First-principles data

Cl diffusion along the Σ13 (510)[001] symmetric tilt grain boundary in fcc Cu | RPBE (remark: the same calculation in r2SCAN missed its lab check) | segregation energy from its most stable site in bulk Cu (negative if bound) -1.47 eV